At the ωB97M-V//ωB97X-D3(BJ) level, gaseous CoHF (name: fluorohydridocobalt) shows a Co 3d weight in the hole orbital created by vertical ionization of 93 %, a F 2p weight in the hole orbital created by vertical ionization of 7 % and a r_rms of the orbital vacated on vertical ionisation of 0.8 Å.
At the transition-state theory on HSE06-D3(BJ)//r2SCAN+rVV10 level, the reaction Hf(NMe2)4 → HfC8H24N4(H)* (in which the surface's O-H bond parts, with what it took from the surface in brackets; Hf(NMe2)4 = tetrakis(dimethylamido)hafnium) at a full inhibitor layer of trimethoxy(phenyl)silane (bound by SiPh(OMe)3 + H* → SiC8H11O2* + CH4O; 2.5 per nm²), less one molecule per cell, on a-HfO₂ (6.7 OH/nm²) (in-plane cell area 1.19 nm², pressure of the gas 10 Pa) (remark: not checked against measurements; one patch of a glass that a learned potential made; the reference layer relaxed to a lower form; with estimated vibrations) shows a log10 of the rate constant from the adsorbed state in s⁻¹ at 250 °C of 4.1.
At the DFT (r2SCAN) level, a Zn atom (bonded to 4 O; 3.48 Å from the defect) at interstitial H (charge +1; as a hydroxyl; nearest metals Zn at 2.7 Å, Zn at 2.7 Å, Zn at 2.7 Å, Zn at 3.5 Å and In at 3.8 Å) in InGaZnO₄ (amorphous, low density, 5.24 g/cm³) (remark: not checked against measurements; a learned potential made the glass; without the cell's charged background, about 0.2 eV higher per unit of positive charge; with the core hole its sign may differ) shows a Zn 1s binding energy shift in the initial-state approximation, relative to the Zn mean in the pristine film of -0.01 eV and a defect-induced initial-state shift in the Zn 1s binding energy of the same atom of 0.10 eV.
According to r2SCAN+rVV10, the reaction Cl* + H* → HCl(g) (recombinative desorption) at two neighbouring top atoms (C-Cl and C-H) on 4H-SiC(000-1) that is otherwise covered with H (cell cross-section 0.98 nm² parallel to the surface) (remark: this method missed its lab check on barriers; the saddle may be that of another motion) has an overall barrier height, largest energy difference between any state and a later, higher one, counting desorption of 3.46 eV.
At the HSE06 (relaxed in HSE06) level, substitutional N at the O site in a-InGaZnO with In:Ga:Zn = 3:1:1 (local environment of the original O: three Zn–O bonds (1.96, 2.06, 2.14 Å), one In–O bond (2.08 Å)) (remark: a learned potential made the glass; not checked against measurements, and a related check on crystals missed; the RPA puts such levels lower in energy; one site in one model) shows an E_c − ε(1+/1-) of 0.33 eV.
According to r2SCAN+rVV10, the nonpolar orthorhombic Pbcn polymorph of HfO₂ at cation fractions of 12.5% Ga and 12.5% Nb (unstressed, disorder represented by a single Hf₂₄Ga₄Nb₄O₆₄ quasirandom cell) has an effective coordination number of O of 2.8 and a mean bond length around O of 2.050 Å.
According to HSE06-D3(BJ) on r2SCAN+rVV10 geometries, one H2 molecule on free-standing monolayer 1H-WSe2 with two Se vacancies, one in each face and as close as they can be (dissociated and chemisorbed) (remark: one such state, which may not be the lowest) has a theoretical E_LUMO − E_HOMO at Γ (79 sheet atoms per periodic cell) of 1.23 eV.
At the DFT (r2SCAN) level, an In atom (bonded to 5 O; 3.42 Å from the defect) at an O vacancy holding one H (charge +1; as H on metal; the missing O was bonded to 1 In and 2 Ga; nearest metals Ga at 1.7 Å, Ga at 1.9 Å, In at 2.2 Å, Ga at 3.4 Å and In at 3.4 Å) in amorphous oxide with a metal composition of In:Ga:Zn = 1:4:1 (remark: not checked against measurements; a learned potential made the glass; without the cell's charged background, about 0.2 eV higher per unit of positive charge; with the core hole its sign may differ) shows an In 1s binding energy shift in the initial-state approximation, relative to the In mean in the pristine film of 0.66 eV and a defect-induced initial-state shift in the In 1s binding energy of the same atom of 0.30 eV.
According to LAK on r2SCAN geometries, an O atom (bonded to 4 Zn; 3.35 Å from the defect) at an O vacancy (charge +2; the missing O was bonded to 1 Ga and 2 Zn; nearest metals Zn at 2.3 Å, Zn at 2.6 Å, Zn at 2.7 Å, Zn at 2.7 Å and Ga at 3.1 Å) in amorphous Ga-Zn oxide (Ga:Zn = 1:5) (remark: such values missed their lab check; a learned potential made the glass; includes a lasting rearrangement of the glass) has a C_Q(¹⁷O) of 2.38 MHz.
According to ωB97M-V//r2SCAN+rVV10, acetylacetone (enol) adsorbed on hydroxylated α-Al2O3(0001), with 15.3 bridging OH per nm² (adsorbed without dissociation, 0.73/nm²) (remark: not checked against measurements) has an adsorption energy (negative if bound) of -0.88 eV.
According to r2SCAN-D4//ωB97X-D3(BJ), the reaction Ga(OH)(g) + e⁻ → Ga(g) + OH⁺(g) + 2e⁻ (remark: not checked against measurements) has a thermochemical reaction threshold ΔE(0 K) of 17.62 eV.
According to ωB97X-D3(BJ), gaseous Co(OAc)2⁻ (triplet, rearranged, anion of: bis(acetato)cobalt) has a shortest Co–O distance of 1.925 Å.
At the DFT-LDA level, t-ZrO₂:Sc (P42/nmc) with 6.25% Sc on the cation sublattice and 1.56% charge-compensating V_O on the O sublattice (Zr₃₀Sc₂O₆₃ SQS supercell, one configuration, matched to the polar phase's (111) plane at 0% biaxial strain, own lowest-energy orientation) (remark: the same calculation in r2SCAN+rVV10 missed its lab check) shows an ε_r^S (static, mean) of 38.7, a static relative permittivity perpendicular to the film plane, strain held fixed, 4-fold axis inclined about 55° to the normal of 37.1, a lowest eigenvalue of the clamped static dielectric tensor of 21.2, an intermediate principal static κ at fixed strain of 47.1 and a maximum principal static dielectric constant, strain-clamped of 47.9.
According to PBE0-D3(BJ)/SMD//B3LYP-D4 with no outer waters and a literature proton hydration energy, the reaction [Cu(C₃H₄N₂)(H₂O)₄]²⁺ ⇌ [Cu(C₃H₄N₂)(OH)(H₂O)₃]⁺ + H⁺ in aqueous solution (ligand, in any protonation state: imidazole) (remark: the same calculation in ωB97M-V/SMD missed its lab check; the method's mean absolute error on like measurements is 4.1 log units) has a pK_a at 25 °C of 6.9.
According to PBE0-D3(BJ) on r2SCAN+rVV10 geometries, the reaction Si-CH3 + H2 → Si-H + CH4 of one molecule with one Si-CH3 bond in a-SiCN:H with 39 at.% H (modeled as Si₃₆N₂₂C₂₈H₅₄) (a single 1.87 Å bond, picked for its low TS energy, between the attacked Si (bound to 2 N, 2 C) and the leaving C (bound to 3 H, 1 Si, angles to the bond 109°, 110°, 114°)) (remark: the glass is a bond-switching model) has a theoretical supercell bandgap at the Γ point prior to insertion of the molecule of 5.39 eV, a theoretical zone-center band gap of the supercell with the intact molecule next to the reaction site of 5.42 eV, a theoretical E_g(Γ) at the transition state of 5.33 eV and a theoretical E_g (supercell, Γ, product state) of 5.38 eV.
At the scalar-relativistic CCSD(T) level, an isolated pair of neutral Sc and Zr atoms (lowest electronic state found, head-on collision, by centre-of-mass energy) (remark: not checked against measurements) shows a distance of closest approach at 1 eV of 1.850 Å, a distance of closest approach at 3 eV of 1.747 Å, a distance of closest approach at 10 eV of 1.550 Å, a distance of closest approach at 30 eV of 1.326 Å, a distance of closest approach at 100 eV of 1.051 Å and a distance of closest approach at 300 eV of 0.812 Å.
According to rev-vdW-DF2//r2SCAN+rVV10, the reaction MoO2Br2 → MoO2Br* + Br* at a full inhibitor layer of butanethiol (bound by BuSH → C4H9S* + ½ H2; 5.6 per nm²), less one molecule per cell, on TiN(100) (clean surface) (cell footprint 1.78 nm²) (remark: not checked against measurements; from a constrained structure, not a true saddle; the inhibitors move aside, over an unknown barrier; the reference layer relaxed to a lower form; the top may be a constrained point on the way into the layer) has a ΔE_TS (vs. separated reactants) of 0.16 eV and a ΔE‡ shift of the TS level by the inhibitor (inhibited − uninhibited, best site on each) of 3.64 eV.
According to scalar-relativistic CCSD(T), the He + Hg system (two neutral atoms in free space) (lowest electronic state found, relative to the separated-atom limit) (remark: not checked against measurements) has an interaction potential at an internuclear distance of 0.1 Å of 9734.5 eV, an interaction potential at an internuclear distance of 0.125 Å of 6628.9 eV, an interaction potential at an internuclear distance of 0.15 Å of 4713.8 eV, an interaction potential at an internuclear distance of 0.2 Å of 2614.4 eV, an interaction potential at an internuclear distance of 0.25 Å of 1608.5 eV and an interaction potential at an internuclear distance of 0.3 Å of 1064.8 eV.
According to hybrid DFT (HSE06), the P-C pair (P_Si–C_Si) in beta-trisilicon tetranitride (charge 0, spin 1/2, about C1 symmetry, nucleus: Si with 4 N at 1.72 to 1.76 Å, 2.73 Å from the atom with the most spin) has a site spin magnetisation (Voronoi-cell integration) of 0.014 electrons, a s-projected spin magnetization within the atom's PAW sphere of 0.005 electrons, a spin-up minus spin-down p occupation in the atom's PAW sphere of 0.006 electrons and a d-orbital spin population in the atom's PAW sphere of 0.002 electrons.
At the r2SCAN with HSE06 band edges level, N replacing O in tetragonal rutile tin(IV) oxide (remark: the host's gap may be too narrow; the carriers probably lie mostly on the host's atoms; this method missed its lab check) shows an ε(0/1-) − E_v of 2.59 eV and an E_c − ε(0/1-) of 0.26 eV.
According to ωB97X-D3(BJ), the TS of the ligand exchange RuCl₂(CO)₃(g) + Si₂H₆(g) → RuHCl(CO)₃(g) + SiH₃SiH₂Cl(g) (reaction path with 2S+1 = 1) has a r(Ru–Cl) for the bond being broken of 2.41 Å, a breaking-bond Ru-Cl MBO of 0.54, a r(Si–H) for the bond being broken of 2.15 Å, a breaking-bond Si-H MBO of 0.17, a length of the forming Ru–H bond of 1.62 Å and a Mayer's bond order for the nascent ruthenium-hydrogen bond of 0.72.
According to HSE06 on r2SCAN geometries, an O atom (bonded to 2 In and 2 Zn at 1.91 to 2.16 Å) in amorphous In-Ga-Zn oxide (In:Ga:Zn = 4:2:3) (defect-free, quenched sample 4) (remark: such values missed their lab check; a learned potential made the glass) has a C_Q(¹⁷O) of -1.60 MHz.
At the DFT (r2SCAN) level, monoclinic P21/c ZrO₂ co-doped with Al (12.5%) and Nb (12.5%) on the cation sublattice (unstressed, disorder represented by a single Zr₂₄Al₄Nb₄O₆₄ quasirandom cell) shows an ε_r^S (static, mean) of 21.2, a lowest eigenvalue of the clamped static dielectric tensor of 17.4, an intermediate principal static κ at fixed strain of 21.8 and a maximum principal static dielectric constant, strain-clamped of 24.3.
At the rev-vdW-DF2 level, Hf(NH3)Cl4 adsorbed on Hf/N-terminated HfN(100) (remark: the program warned about an electronic state) shows a q_Bader(ads) of -0.93 e, a work function change upon adsorption at one adsorbate per 1.03 nm² of -0.41 eV and an upper end of the adsorbate's harmonic vibrational spectrum of 3457 cm⁻¹.